DFT results

Rh2Cd3AuZn6 (I4mm, No. 107) by HSE06 hybrid DFT (remark: doubtful: the cell and its end members may not have kept one structure) => energy of mixing from RhAu2Zn3 and RhCd2Zn3 in the P4/mmm structure -12.98 meV/atom
Rh2CdAu3Zn6 (I4mm) by vdW-DF-C09 (remark: doubtful: it includes the strain energy of another functional's geometry) => energy of mixing from RhAu2Zn3 and RhCd2Zn3 in the P4/mmm structure -11.52 meV/atom